Computed values

r2SCAN predicts that naldrettite (Pd$_2$Sb) has a width of the photon-energy range with hyperbolic dispersion of 0.00 eV and an average interband ε₂ between 800 and 2500 nm of 46.